band alignment in G0W0 (on r2SCAN's bands) gives the (101̄4) facet of KTe₂Y (R3̄m, rhombohedral) an E_vac − E_CBM (G_0W_0) of 3.03 eV.
HSE predicts that Ga₆O₁₄Sr₄ (R3m, rhombohedral) has a theoretical smallest direct gap of 4.11 eV, a theoretical energy gap including spin-orbit interaction of 4.09 eV, a density of 4.04 g/cc and an energy relative to the most stable decomposition products of 31 meV atom⁻¹.
r²SCAN predicts that Ba₂N₂O₂W (Pnma, orthorhombic) has a theoretical smallest direct gap of 3.11 eV.
r²SCAN gives the (001) facet of Al₂GeZr (I4/mmm, tetragonal) a surface energy per unit area of 1.09 J m-2.
r2SCAN+rVV10 gives BH₄Tl (F4̄3m, cubic) a density of 4.83 g/cc, an energy relative to the most stable decomposition products of 15 meV atom⁻¹ and a cohesive energy of the solid of 3.07 eV/atom.
r²SCAN predicts that GeO₃₂Zr₁₅ (I4̄2m, tetragonal) has a magnetic moment of 0.00 μB per atom.
r²SCAN gives Hf4Ta2TlB8Bi (Imm2) a magnetic moment of 0.00 μB per atom.
r²SCAN gives Ni₁₂SiZn₃ (Im3̄m, cubic) a density of 8.87 g/cc, an energy relative to the most stable decomposition products of 15 meV atom⁻¹, a cohesive energy of the solid of 4.25 eV/atom and a DOS at the Fermi level of 0.60 per eV per atom.